First-principles data

Q: What does r2SCAN+rVV10 give for AuSn2Se4 in R-3m?
A: The magnetization M is 0.00 μ_B/atom.

Q: What does r²SCAN give for Ti₈C₂N₃ in C2/m, monoclinic?
A: The magnetization M is 0.00 μ_B/atom.

Task: estimate the r²SCAN result for the lanthanum titanium ruthenium oxide La₂TiRuO₆ in P2₁/c, monoclinic.
Answer: magnetization M 0.00 μ_B/atom

Q: What does r2SCAN+rVV10 give for the magnesium tin iodide Mg₂SnI₆ in R3m, rhombohedral?
A: The magnetization M is 0.00 μ_B/atom.